Calculated properties

| crystal | symmetry | system | functional | remark | solution energy (against bulk Cu and N2) [eV] |
|---|---|---|---|---|---|
| Ti<sub>2</sub>CN | I4<sub>1</sub>/amd | Cu on the N site, ordered phase of the alloy | PBEsol on r2SCAN geometries | not checked against measurements | 5.81 |